Calculated properties

Within r2SCAN, Zr4AuIn3 [P4/mmm] is found to have a rigidity modulus of 53 GPa and an elastic modulus (E) of 136 GPa.